crystal  symmetry  system  functional  remark  electron affinity (EA) [eV]
ZnSn₃O₄  #107  two-dimensional structure, number of layers: 2  LDA  doubtful  3.58